First-principles data

r²SCAN run on Fe5Ni2Pt [I4/mmm] finished: formation energy = -0.13 eV atom⁻¹